First-principles data

When the reaction MoF6 → MoF4* + F* + F* at a full inhibitor layer of acetylacetone (enol) (bound by Hacac → C5H7O2* + ½ H2; 3.3 per nm²) on bare molybdenum(110) (1.54 nm² cell) is calculated with rev-vdW-DF2//r2SCAN+rVV10 (remark: not checked against measurements; the adsorbed precursor is ionized, so this holds only at about one per cell; the inhibitors move aside, over an unknown barrier), the barrier height measured from the adsorbed state is 1.15 eV. When the reaction TiI4 → TiI3* + I* at a full inhibitor layer of aniline (bound by aniline → C6H6N* + ½ H2; 4.5 per nm²) on clean (100) surface of TiN (1.78 nm² cell, gas at 10 Pa) is calculated with transition-state theory on rev-vdW-DF2//r2SCAN+rVV10 (remark: not checked against measurements; an unconfirmed saddle; the product can fall back, so it assumes a further step that takes 1 s; with estimated vibrations), the log10(net TOF / s⁻¹) at 250 °C, without competing reactions is -22.9, the log10(net TOF / s⁻¹) at 400 °C, without competing reactions is -20.8 and the log10(net TOF / s⁻¹) at 550 °C, without competing reactions is -19.5. When bis(cyclopentadienyl)cobalt adsorbed on a full inhibitor layer of acetic acid (bound by AcOH → C2H3O2* + ½ H2; 7.6 per nm²) on bare ruthenium(0001) (1.57 nm² cell) is calculated with r2SCAN+rVV10 (remark: not checked against measurements), the E$_{ads}$ of the molecule (negative = bound) is -0.36 eV. When the reaction MoF6 → MoF5* + F* (with one of the surface's O pulled off it and onto the Mo) on amorphous InGaZnO4 with 6.9 OH per nm² (1.16 nm² cell) is calculated with ωB97M-V//r2SCAN+rVV10 (remark: r2SCAN+rVV10 missed its lab check on barriers; a lower, reacted state exists; an approximate top, which may be no true saddle; includes a rearrangement of the surface; one patch of a glass that a learned potential made; other bonds change too; the saddle covers only part of the step; the saddle may be that of another motion; the slab has a lower form), the barrier height measured from the adsorbed state is -0.06 eV. When the reaction N-H* + SiCl4 → N-SiCl3* + HCl on amorphous Si3N4 with 4.3 NH2 and 4.3 NH per nm² (1.16 nm² cell, gas at 10 Pa) is calculated with transition-state theory on optB88-vdW//r2SCAN+rVV10 (remark: r2SCAN+rVV10 missed its lab check on sticking probabilities; a lower path may exist; an adduct forms first, over the path's highest saddle; includes a surface proton's move; its edge-sharing tetrahedra may be unusually reactive; one patch of a glass that a learned potential made; the adsorbed by-product has given its proton to another atom; the slab has a lower form), the log10(net TOF / s⁻¹) at 150 °C, without competing reactions is 3.2, the log10(net TOF / s⁻¹) at 250 °C, without competing reactions is 2.6, the log10(net TOF / s⁻¹) at 350 °C, without competing reactions is 2.2 and the log10(net TOF / s⁻¹) at 450 °C, without competing reactions is 1.9. We ran transition-state theory on r2SCAN+rVV10 on the reaction O-H* + Ir(MeCp)(chd) → O-Ir(MeCp)(chd·H)* (Ir(MeCp)(chd) = (1,3-cyclohexadiene)(methylcyclopentadienyl)iridium) at a full inhibitor layer of (dimethylamino)trimethylsilane (bound by SiMe3(NMe2) + H* → SiC3H9* + C2H7N; 2.8 per nm²), less one molecule per cell, on a-SiO$_2$ (4.1 OH/nm²) (1.45 nm² cell, gas at 10 Pa) (remark: not checked against measurements; one patch of a glass that a learned potential made; the product can fall back, so it assumes a further step that takes 1 s; the slab has a lower form; with estimated vibrations) and found that its log10(net TOF / s⁻¹) at 150 °C, without competing reactions is -22.5, its log10(net TOF / s⁻¹) at 250 °C, without competing reactions is -21.2 and its log10(net TOF / s⁻¹) at 350 °C, without competing reactions is -20.2. We ran transition-state theory on rev-vdW-DF2//r2SCAN+rVV10 on the reaction Si-H* + Ru(tmm)(CO)3 → Si-Ru(CO)3(tmm·H)* (Ru(tmm)(CO)3 = tricarbonyl(trimethylenemethane)ruthenium) at a full inhibitor layer of (dimethylamino)trimethylsilane (bound by SiMe3(NMe2) + H* → SiC3H9* + C2H7N; 3.4 per nm²) on silicon (100)-(2×1) surface in which every dimer carries one OH group and one hydrogen atom (OH always on the same side of the row) (1.18 nm² cell, gas at 10 Pa) (remark: not checked against measurements; a surface atom is drawn up, over an unknown barrier; an electron may have moved between the precursor and the surface; from a constrained structure, not a true saddle; its electronic state is in doubt; other bonds change too; the final products' energy is unknown; with estimated vibrations) and found that its log10(net TOF / s⁻¹) at 150 °C, without competing reactions is -68.1, its log10(net TOF / s⁻¹) at 250 °C, without competing reactions is -55.3 and its log10(net TOF / s⁻¹) at 350 °C, without competing reactions is -46.6. When MoCl5 adsorbed on a full inhibitor layer of (dimethylamino)trimethylsilane (bound by SiMe3(NMe2) + H* → SiC3H9* + C2H7N; 3.1 per nm²), less one molecule per cell, on hydroxylated monoclinic HfO2(-111), with 2.3 terminal OH and 2.3 bridging OH per nm² (1.31 nm² cell) is calculated with r2SCAN+rVV10 (remark: the reference layer relaxed to a lower form), the shortest Cl–Hf distance between the molecule and the surface (Cl in the molecule, Hf in the surface) is 2.56 Å, the shortest Mo–O distance between the molecule and the surface (Mo in the molecule, O in the surface) is 2.02 Å, the Δz of the precursor's Mo from the undisturbed layer's top heavy atom, positive above it is -1.7 Å and the net charge of the adsorbed molecule by Bader charge analysis is -0.35 e. We ran rev-vdW-DF2//r2SCAN+rVV10 on the reaction [C6H6N]* + WOCl4 → Cl* + [C6H6N]WOCl3* at a full inhibitor layer of aniline (bound by aniline → C6H6N* + ½ H2; 2.7 per nm²) on bare tungsten(110) (1.48 nm² cell) (remark: not checked against measurements) and found that its ΔE, separated reactants → adsorbed products is -1.25 eV. When the reaction N-H* + MoO2Cl2 → N-MoO2Cl* + HCl on θ-TaN(0001), with a full layer of NH in the places of the next N (0.89 nm² cell, gas at 10 Pa) is calculated with transition-state theory on rev-vdW-DF2//r2SCAN+rVV10 (remark: not checked against measurements; a structure isn't fully relaxed; its electronic state is in doubt; with estimated vibrations), the Arrhenius activation energy for desorption of the gaseous product at 250 °C is 0.23 eV and the log10 of the rate coefficient for desorption of the gaseous product in s⁻¹ at 250 °C is 13.0. When the reaction [C5H14NSi]* + Hf(NMe2)4 → NMe2* + [C5H14NSi]Hf(NMe2)3* (Hf(NMe2)4 = tetrakis(dimethylamido)hafnium) at a full inhibitor layer of (dimethylamino)trimethylsilane (bound by SiMe3(NMe2) → SiC5H14N* + ½ H2; 1.9 per nm²) on bare iridium(111) (1.59 nm² cell, gas at 10 Pa) is calculated with transition-state theory on rev-vdW-DF2//r2SCAN+rVV10 (remark: not checked against measurements; with estimated vibrations), the log10[k(250 °C)/s⁻¹] for the adsorbed precursor state reacting is -12.5. When the reaction Hf(NMe2)4 → Hf(NMe2)3* + NMe2* (Hf(NMe2)4 = tetrakis(dimethylamido)hafnium) at a full inhibitor layer of butanoic acid (bound by nPrCOOH → C4H7O2* + ½ H2; 6.1 per nm²), less one molecule per cell, on bare copper(111) (1.48 nm² cell, gas at 10 Pa) is calculated with transition-state theory on optB88-vdW//r2SCAN+rVV10 (remark: not checked against measurements; a higher saddle may lie on the way; a surface atom is drawn up, over an unknown barrier; an unconfirmed saddle; the inhibitors move aside, over an unknown barrier; with estimated vibrations), the log10[k(250 °C)/s⁻¹] for the adsorbed precursor state reacting is -17.6. When the reaction Ru(chd)(C6H5)* + H2 → Ru(C6H5)(H2)* + chd (with the co-reactant's H-H bond parted) on Cu2O(100) with 5.6 bridging OH per nm² (a model of copper's native oxide), carrying the product of Ru(C6H6)(chd) → C12H13Ru* + H* (by C-H scission, and then H2O leaves to the gas, taking the surface's OH with it) (1.43 nm² cell, gas at 10 Pa) is calculated with transition-state theory on rev-vdW-DF2//r2SCAN+rVV10 (remark: not checked against measurements; a higher saddle may lie on the way; a lower path may exist; an unconfirmed saddle; the precursor's own reaction is doubtful; the saddle may be that of another motion; with estimated vibrations), the log10(net TOF / s⁻¹) at 150 °C, without competing reactions is -11.0, the log10(net TOF / s⁻¹) at 250 °C, without competing reactions is -8.1, the log10(net TOF / s⁻¹) at 350 °C, without competing reactions is -6.2 and the log10(net TOF / s⁻¹) at 450 °C, without competing reactions is -4.7. We ran r2SCAN+rVV10 on the reaction Hf(NMe2)4 → Hf(NMe2)3* + NMe2* (Hf(NMe2)4 = tetrakis(dimethylamido)hafnium) at a full inhibitor layer of (dimethylamino)trimethylsilane (bound by SiMe3(NMe2) + H* → SiC3H9* + C2H7N; 2.8 per nm²) on hydroxylated wurtzite ZnO(0001) (5.6 bridging OH/nm²) (1.44 nm² cell) (remark: not checked against measurements; in the adsorbed product the ligand only bridges to the surface; the polar slab has an unscreened field) and found that its ΔE, separated reactants → adsorbed products is 0.66 eV. When the reaction [C4H9O3P]H* + MoCl5 → [C4H9O3P]MoCl4* + HCl at a full inhibitor layer of butylphosphonic acid (bound by BuPO3H2 → PC4H10O3* + ½ H2; 5.4 per nm²), less one molecule per cell, on bare Co(0001) (1.47 nm² cell) is calculated with r2SCAN+rVV10 (remark: not checked against measurements; the top may be a constrained point on the way into the layer), the energy of the transition state with respect to the separated reactants is -0.49 eV. We ran transition-state theory on rev-vdW-DF2//r2SCAN+rVV10 on the reaction Ru(acac)2(CO)2 → Ru(acac)2(CO)* + CO (Ru(acac)2(CO)2 = bis(acetylacetonato)dicarbonylruthenium) on amorphous Al2O3 with 7.2 OH per nm² (2.22 nm² cell, gas at 10 Pa) (remark: this method missed its lab check on sticking probabilities; a higher saddle may lie on the way; an unconfirmed saddle; an upper limit; one patch of a glass that a learned potential made; the slab has a lower form; with estimated vibrations) and found that its log10[k(250 °C)/s⁻¹] for the adsorbed precursor state reacting is -6.9.